Computed values

We ran r²SCAN on MgIn on SiGe(110) and found that its specific interfacial energy is 0.52 J/m^2.

When TiAl3 on ZnO(10-10) is calculated with r²SCAN, the specific interfacial energy is -1.22 J/m^2.

We ran r²SCAN on a film of Ni3Si on 6H-SiC(000-1) and found that its specific interfacial energy is 1.59 J/m^2.

When a film of Ti3AlC2 on AlGaN2(10-10) is calculated with r²SCAN, the specific interfacial energy is -1.91 J/m^2.

We ran r²SCAN on HfNi2Si2 on ZnS(110) and found that its specific interfacial energy is 0.89 J/m^2.

When LaH2 on diamond(111) is calculated with r²SCAN, the specific interfacial energy is 2.70 J/m^2.

When a film of MgAu on c-BN(110) is calculated with r²SCAN, the specific interfacial energy is 3.41 J/m^2.

We ran r²SCAN on a film of V3Rh on H-terminated diamond(001) and found that its specific interfacial energy is 2.92 J/m^2.

We ran r²SCAN on a film of Ta2Si on β-Ga2O3(001) and found that its specific interfacial energy is 0.34 J/m^2.

When a film of Al on GaN(10-10) is calculated with r²SCAN, the specific interfacial energy is -0.51 J/m^2.

When a film of WRh3 on AlN(0001) is calculated with r²SCAN, the specific interfacial energy is 2.48 J/m^2.

When a film of PtSn on SiGe(001) is calculated with r²SCAN, the specific interfacial energy is 0.49 J/m^2.

When a film of HfRh on c-BN(001) is calculated with r²SCAN, the specific interfacial energy is 2.73 J/m^2.

When a film of TiNi3 on AlGaN2(0001) is calculated with r²SCAN, the specific interfacial energy is 1.76 J/m^2.

When a film of MgPd on SiGe(110) is calculated with r²SCAN, the specific interfacial energy is 0.58 J/m^2.

When V3Si on Ge(111) is calculated with r²SCAN, the specific interfacial energy is 0.97 J/m^2.